Calculated properties

formula  case  functional  remark  initial-state O 1s core-level binding energy shift relative to the O average in the defect-free film [eV]  O 1s BE shift (initial state only, same atom, defective minus pristine) [eV]
amorphous InGaZnO4 of low density (5.24 g/cm³)  O atom (bonded to 2 In and 1 Ga; 3.54 Å from the defect) at interstitial H (charge +1; as a hydroxyl; nearest metals Zn at 2.5 Å, In at 2.7 Å, Ga at 3.2 Å, Ga at 3.4 Å and Zn at 3.5 Å)  DFT (r2SCAN)  not checked against measurements; a learned potential made the glass; without the cell's charged background, about 0.2 eV higher per unit of positive charge; with the core hole its sign may differ  0.20  0.32